crystal	case	method	remark	result
amorphous Si2N2O with 1.7 NH2, 3.4 OH and 3.4 NH per nm²	Hf atom (bonded to 4 N, and to O of the surface) of intact adsorbed Hf(NMe2)4, coverage 0.85 per nm²	r2SCAN+rVV10	one small patch, and a learned potential made the glass; the surface is metastable, as it has a lower form	smallest bonded Hf–N distance 2.03 Å; longest Hf-N bond distance 2.10 Å; d(Hf–O_surf) 2.69 Å; height along the surface normal, measured from the adsorbate-free slab's topmost heavy atom 1.5 Å
amorphous Si₃N₄ (F: 4.3 nm⁻², NH: 4.3 nm⁻²)	Hf atom (bonded to 4 N, and to N of the surface) of intact adsorbed Hf(NMe2)4, surface coverage 0.86 nm⁻²	r2SCAN+rVV10	one small patch, and a learned potential made the glass; the surface is metastable, as it has a lower form	smallest bonded Hf–N distance 2.03 Å; longest Hf-N bond distance 2.31 Å; d(Hf–N_surf) 2.37 Å; height along the surface normal, measured from the adsorbate-free slab's topmost heavy atom 1.6 Å